When the reaction Hf(NEtMe)4 → C12H31HfN4* + H* (by C-H scission; Hf(NEtMe)4 = tetrakis(ethylmethylamido)hafnium) at a full inhibitor layer of ethanol (bound by EtOH → C2H5O* + ½ H2; 5.7 per nm²) on bare Ru(0001) (1.57 nm² cell) is calculated with rev-vdW-DF2//r²SCAN+rVV10 (remark: not checked against measurements; a product has no bond to the surface, and might desorb; the inhibitors move aside, over an unknown barrier), the final-state energy with products adsorbed, relative to reactants at infinite separation is 0.90 eV.
When the reaction Hf(MeCp)2Me(OMe) → Hf(MeCp)2(OMe)* + Me* (Hf(MeCp)2Me(OMe) = methoxo(methyl)bis(methylcyclopentadienyl)hafnium) at a full inhibitor layer of trimethoxy(propyl)silane (bound by Si(nPr)(OMe)3 → SiC5H13O2* + CH2O* + ½ H2; 2.0 per nm²) on W (110), bare (1.48 nm² cell) is calculated with r²SCAN+rVV10 (remark: not checked against measurements; a product has no bond to the surface, and might desorb; the inhibitors move aside, over an unknown barrier), the final-state energy with products adsorbed, relative to reactants at infinite separation is -0.40 eV.
We ran rev-vdW-DF2 on the reaction MoCp(CO)2(NO)* → Mo(cyclo[CCHCHCHCH])(CO)2(NO)* + H* on Mo(111) (remark: this method puts whole depositions too far uphill) and found that its reaction energy with each species adsorbed separately is 0.32 eV.
We ran r²SCAN+rVV10//rev-vdW-DF2 on the bond-breaking step that turns adsorbed SiF₃ into adsorbed SiF₂ plus fluorine adatom on Ni/Si-terminated NiSi(111) (remark: not checked against measurements) and found that its reaction energy with each species adsorbed separately is -0.34 eV.
When the reaction Mo(NtBu)2(NMe2)2 → Mo(NtBu)2(NMe2)* + NMe2* (Mo(NtBu)2(NMe2)2 = bis(tert-butylimido)bis(dimethylamido)molybdenum) on bare C54-TiSi2(001) (1.57 nm² cell) is calculated with r²SCAN+rVV10 (remark: not checked against measurements; other bonds change too; the slab has a lower form), the reaction energy from the separated reactants to the adsorbed products, with the surface annealed is -4.95 eV.
We ran r²SCAN+rVV10//rev-vdW-DF2 on the reaction Co(EtCp)* → Co(cyclo[C(CHCH3)CHCHCHCH])* + H* on Co(0001) (remark: this method puts whole depositions too far uphill) and found that its reaction energy with each species adsorbed separately is 0.09 eV.
When the reaction [C2H3O2]* + Ru(EtCp)2 → EtCp* + [C2H3O2]Ru(EtCp) (Ru(EtCp)2 = bis(ethylcyclopentadienyl)ruthenium) at a full inhibitor layer of acetic acid (bound by AcOH + OH* → C2H3O2* + H2O; 0.7 per nm²) on methylated a-SiO₂ representing SiOCH, with surface densities of 2.8 nm⁻² for Si-CH₃ and 1.4 nm⁻² for OH (1.45 nm² cell) is calculated with r²SCAN+rVV10 (remark: not checked against measurements; one patch of a glass that a learned potential made; the slab may have a lower form), the ΔE, separated reactants → separated products is 2.79 eV.
When scission of surface-bound Al(C₂H₅)₃I into surface-bound Al(C₂H₅)₂I and C₂H₅ on the Al termination of θ-CuAl₂(001) is calculated with rev-vdW-DF2 (remark: this method puts whole depositions too far uphill), the reaction energy with each species adsorbed separately is -0.49 eV.
We ran RPBE//r²SCAN+rVV10 on the etch step *AuF2 + *F → AuF3(g) (the Au is an adatom, and takes F from the terrace) on Au(111) with 0.9 F/nm² on the terrace (1.16 nm² cell) (remark: not checked against measurements) and found that its reaction energy to the separated products is 1.93 eV, its ΔE_rxn (to adsorbed products) is 0.36 eV and its desorption energy of the product molecule is 1.57 eV.
When the elementary step CHNH₂* → CHNH* + H* on the Al-terminated (110) surface of γ-TiAl is calculated with rev-vdW-DF2 (remark: not checked against measurements), the reaction energy with each species adsorbed separately is -0.67 eV.
When the reaction Si-CH3 + CH3OH → Si-OCH3 + CH4 of one molecule with one Si-CH3 bond in a-SiCN:H with 39 at.% H (modeled as Si₃₆N₂₂C₂₈H₅₄) (at one 1.86 Å bond picked for a low transition state, with the attacked Si bonded to 2 N and 2 C, and the leaving C to 3 H and 1 Si at angles of 110°, 111° and 112° to the bond) is calculated with PBE0-D3(BJ) on r²SCAN+rVV10 geometries (remark: the same calculation in r2SCAN+rVV10 missed its lab check on reaction energies; the glass is a bond-switching model), the reaction energy ΔE (from the isolated molecule and bare glass, byproduct released as gas, negative if favorable) is -1.22 eV.
When the reaction Ni(CH2CHCH2)(Cp)* + H* → Ni(CH2CHCH2)* + CpH* on Al/Ni-terminated NiAl(110) is calculated with rev-vdW-DF2 (remark: this method puts whole depositions too far uphill), the reaction energy with each species adsorbed separately is -0.57 eV.
When the ligand transfer F* + SOCl2 → Cl* + SOFCl, which hands Cl to a top Hf atom (originally bonded to 5 F and 3 O) on F-covered monoclinic HfO₂(-111), 18.3 F atoms/nm² (1.31 nm² cell) is calculated with HSE06-D3(BJ)//r²SCAN+rVV10 (remark: not checked against measurements; other bonds change too; the starting site has a lower form; the surface is metastable, as it has a lower form), the E_rxn, isolated reactants to isolated products is 0.26 eV, the reaction energy before product desorption, relative to the separated reactants is 0.04 eV and the desorption energy of the product molecule is 0.22 eV.
When CHCHCHCHCHCHCHCH* → CHCHCHCHCHCHCCH* + H* on Cu(111) is calculated with r²SCAN+rVV10//rev-vdW-DF2 (remark: not checked against measurements), the reaction energy with each species adsorbed separately is 0.48 eV.
When the reaction Al(CH3CH(CH2)CH3)3Cl* + CoCl* → Al(CH3CH(CH2)CH3)2Cl* + Co(CH3CH(CH2)CH3)Cl* on Al/Co-terminated CoAl(110) is calculated with optB88-vdW//rev-vdW-DF2 (remark: this method puts whole depositions too far uphill; the program warned about an electronic state), the reaction energy with each species adsorbed separately is -0.48 eV.
We ran ωB97M-V//r²SCAN+rVV10 with a CCSD(T) cluster correction on the reaction CH3* + H* → CH4(g) (recombinative desorption) at the two atoms of one dimer (Si-CH3 and Ge-H) on Si(001)-(2×1) with all other surface sites capped by H (2.36 nm² cell) (remark: not checked against measurements; other bonds change too; the surface rearranged as it relaxed) and found that its reaction energy to the separated products is 1.69 eV, its reaction energy with products still adsorbed is 1.51 eV and its desorption energy E_des (gaseous product) is 0.18 eV.
When detachment of the C(CHCH₃)CHCHCHCH ring from Ir(cyclo[C(CHCH₃)CHCHCHCH])(CO)₂* on Ir(111), with the ring and Ir(CO)₂ both remaining adsorbed is calculated with RPBE//rev-vdW-DF2 (remark: this method puts whole depositions too far uphill), the reaction energy with each species adsorbed separately is -0.40 eV.
When the reaction OH* + CF3COOH → O2CCF3* + H2O (surface group's replacement) on hydroxylated wurtzite ZnO(0001) with 5.6 bridging OH/nm² (1.08 nm² cell) is calculated with rev-vdW-DF2//r²SCAN+rVV10 (remark: not checked against measurements; the polar slab has an unscreened field; the product isn't quite the equation's), the energy of reaction between isolated reactants and isolated products is -1.06 eV, the reaction energy ΔE, separated reactants → adsorbed products (before desorption) is -1.96 eV and the desorption energy E_des (gaseous product) is 0.90 eV.
When the reaction BH3(g) + H* → BH2* + H2(g) (exchange with a surface group; the two bonds swap partners) at a surface Si atom on H/Si(001)-(2×1) with ε∥ = −3.0% (2.22 nm² cell) is calculated with RPBE//r²SCAN+rVV10 (remark: not checked against measurements; other bonds change too), the energy of reaction between isolated reactants and isolated products is 0.04 eV.
We ran optB88-vdW//rev-vdW-DF2 on AlI* + H* -> Al* + HI* on Al₃Sc(111) (Al/Sc termination) (remark: this method puts whole depositions too far uphill) and found that its reaction energy with each species adsorbed separately is 1.61 eV.
When the reaction CHC(CF3)O* + O* → CC(CF3)O* + OH* on Rh(111) is calculated with RPBE//rev-vdW-DF2 (remark: not checked against measurements), the reaction energy with each species adsorbed separately is 0.28 eV.
When the elementary step CH₃N(C)CH₂CCH* + * → CH₃N(C)CH₂C* + CH* on Ni(111) is calculated with RPBE//rev-vdW-DF2 (remark: not checked against measurements), the reaction energy with each species adsorbed separately is 0.41 eV.
We ran rev-vdW-DF2 on the reaction IrCl3* + SiI3* → IrCl2* + SiClI3* on Si-terminated IrSi(011) (axes b < a < c) (remark: this method puts whole depositions too far uphill; a bond is so stretched that an adsorbate may be little more than its pieces) and found that its reaction energy with each species adsorbed separately is 0.84 eV.
We ran RPBE//r²SCAN+rVV10 on the reaction Mo(cht)(CO)3 → C10H7MoO3* + H* (by C-H scission; Mo(cht)(CO)3 = tricarbonyl(cycloheptatriene)molybdenum) on Pt (111), bare (1.07 nm² cell) (remark: not checked against measurements; its electronic state is in doubt) and found that its final-state energy with products adsorbed, relative to reactants at infinite separation is -0.01 eV.